DFT results

At the DFT (r2SCAN) level, a magnesia(110) slab [Fm-3m] (4.5 Å film) shows an electron affinity of 2.76 eV. In the lab, MgO (Fm-3m) shows an electron affinity of 1 eV.

At the DFT-PBE level, a rh-indium sesquioxide(0001) slab (7.4 Å film) shows an electron affinity of 5.07 eV. Experimentally, In2O3 (Ia-3) has an electron affinity of 4.5 eV.

At the HSE06@PBE level, a wurtzite boron nitride(11-20) slab (6.4 Å film) shows an electron affinity of 2.29 eV. In experiments on BN (cubic, F-43m), the electron affinity is -0.3 eV.

At the RPBE level, an InScO3(0001) slab [R-3] (18.9 Å film) shows an electron affinity of 2.64 eV.

According to DFT-PBE, a monoclinic GaInO3(100) slab (6.3 Å film) has an electron affinity of 4.71 eV.

At the PBE0@PBE level, a β-germanium(IV) nitride(0001) slab (7.7 Å film) shows an electron affinity of 4.50 eV.

According to DFT (r2SCAN), a two-dimensional structure of BiSnSbTe4 [R3m] (2 layers) (remark: doubtful) has an electron affinity of 4.22 eV.

According to MS2, a sheet of CrSBr [Pmmn] (2 layers) has an electron affinity of 5.00 eV.